Calculated properties

| Crystal | Case | Method | Distance between the Mo-Mo neighbours that the load stretches most (at 0% strain) [Å] | r_void (largest void, to the closest nucleus) at 0% applied strain [Å] |
|---|---|---|---|---|
| Σ = 9 (114) symmetric tilt boundary about [1-10] in bcc molybdenum decorated with interstitial boron | GB coverage: 1 B/(0.21 nm²), loading: tension along the GB normal, T: 0 K, lateral lattice: fixed, bicrystal: 36 sites, min. width: 4.5 Å, GB spacing: 14 Å, strain reference: clean bicrystal length | r²SCAN | 3.16 | 1.9 |